crystal, symmetry, system, theory, remark, conduction-band effective mass [m_0]
Cs3BiSbCl9, P3m1, -, PBEsol, -, 0.52
ZrSiC2, P63mc, -1% biaxial strain in the (0001) plane, GLLB-SC, -, 0.52
Al6 As1 P4 Sb1, Pm, -, PBEsol, doubtful, 0.30
Ba1 Hf2 O6 Pb1, Pmm2, -, MS2, -, 0.90
Cd1 Te2 Zn1, Cm, -, GLLB-SC, -, 0.09
GeSi3O8, Cmmm, -1.6% biaxial strain in the (001) plane, PBEsol, -, 0.44
cubic LaAlO3, -, +2% [110] uniaxial strain, SCAN, -, 0.54
Li2SnF6, P-31m, -0.5% uniaxial strain along [11-20], PW91, -, 0.83
Mg3 O4 Sn1, Cm, -, PBEsol, doubtful, 1.23
Cl6 Cs2 Li1 Lu1, R-3m, -, PBE, -, 1.21
Ge2SSe, -, sheet, LDA, doubtful, 0.18
tetragonal chalcocite (Cu2S), -, +1% [110] uniaxial strain, PBEsol, -, 0.29
BaSiF6, P2/m, on the lattice of BaTiF6, r2SCAN, -, 0.56
F1 K2 O3 P1, Pnma, "uniaxially strained by +2.4% along [100], zero transverse strain", PBEsol, -, 0.53
Cs1 Si1, I4_1/acd, biaxially strained by +2.25% in the (100) plane, PBEsol, -, 0.51
Ba2 O6 Ti1 Zr1, P4/mmm, under +1.5% shear between [001] and [100], PBE, -, 0.58